a-MgSiO$_{3}$, reaction Si-O + NH3 → Si-NH2 + H-O of one molecule with one Si-O bond, at one 1.65 Å bond picked for a low transition state, with the attacked Si bonded to 4 O, and the leaving O to 1 Si and 2 Mg at angles of 93° and 113° to the bond / transition-state theory on r2SCAN+rVV10 (remark: not checked against measurements; a learned potential made the glass; other bonds change too; the search is unsure in glasses with a metal; the highest of 2 saddles; rough, as the saddle's unstable mode wasn't resolved; no tunnelling or back reaction) / log10(r/s⁻¹) for the per-bond rate r at 400 °C and an equilibrium gas pressure of 1 bar -3.4 / log10(r/s⁻¹) for the per-bond rate r at 900 °C and an equilibrium gas pressure of 1 bar 0.1